We ran PET-OMat-S (machine-learned potential) on Co₆Ge₆Hf [No. 191] (under uniaxial strain of +1% in the [112̄0] direction) and found that its total energy per atom referenced to zero strain is 0.968 meV/atom and its σ_uniaxial (tensile > 0) is 2.318 GPa.

We ran PET-OMat-S (machine-learned potential) on a free-standing 2D crystal of Br₂CoS₂V (biaxial strain ε_∥ = +0.75%) and found that its total energy per atom referenced to zero strain is 0.738 meV/atom and its average in-plane stress σ_2D (+ tensile, − compressive) is 0.595 N/m.

When Co4GeSi3 [R3] (+3% biaxial strain in the (10-10) plane, other dimensions held) is calculated with PET-OMat-S+D3(BJ) (machine-learned potential), the total energy per atom referenced to zero strain is 28.65 meV/atom and the mean in-plane stress σ_∥ (positive = tensile) is 12.91 GPa.

We ran TPSS on Al₂AsSb [No. 160] (-1% (112̄0) biaxial strain) and found that its total energy per atom referenced to zero strain is 2.128 meV/atom and its mean in-plane stress σ_∥ (positive = tensile) is -1.269 GPa.

We ran PET-OMat-S (machine-learned potential) on YH3 [Fm-3m] (+2.4% biaxial strain in the (001) plane, other dimensions held) and found that its total energy per atom referenced to zero strain is 5.576 meV/atom and its mean in-plane stress σ_∥ (positive = tensile) is 4.109 GPa.

When Hf₃O₈Ti [No. 71] (+1.5% (001) biaxial strain) is calculated with PET-OMAD-S (machine-learned potential), the total energy per atom referenced to zero strain is 9.300 meV/atom and the mean in-plane stress σ_∥ (positive = tensile) is 8.119 GPa.

We ran PET-OMat-S (machine-learned potential) on C₂La₃Sc₃Tl₂ [No. 115] (-3% (001) biaxial strain) and found that its total energy per atom referenced to zero strain is 17.25 meV/atom and its mean in-plane stress σ_∥ (positive = tensile) is -4.039 GPa.

When Ge₉Si [No. 119] (+2.25% shear deformation between [001] and [110]) is calculated with GFN1-xTB (tight binding), the total energy per atom referenced to zero strain is 1.549 meV/atom and the shearing stress is 0.913 GPa.

When rhombohedral BaO₃Ti (under uniaxial strain of -1% in the [0001] direction) is calculated with rigid-ion Morse (force field) (remark: doubtful), the total energy per atom referenced to zero strain is 1.247 meV/atom and the σ_uniaxial (tensile > 0) is -3.130 GPa.

We ran DFT (PBE) on GaAlP2 [P-4m2] (-1% biaxial strain in the (001) plane) and found that its total energy per atom referenced to zero strain is 1.815 meV/atom and its mean in-plane stress σ_∥ (positive = tensile) is -1.351 GPa.

We ran DFT-LDA on HSi₃ [No. 164] (-1% (0001) biaxial strain) and found that its total energy per atom referenced to zero strain is 2.191 meV/atom and its mean in-plane stress σ_∥ (positive = tensile) is -2.063 GPa.

We ran DFT (PBEsol) on GeSiO4 [P-421m] (+1.2% biaxial strain in the (100) plane) (remark: doubtful) and found that its total energy per atom referenced to zero strain is 3.583 meV/atom.